## FeCo in Pm-3m, cubic
MACE-MPA-0 (machine-learned potential) results
E − E(Cmmm): -54.11 meV per atom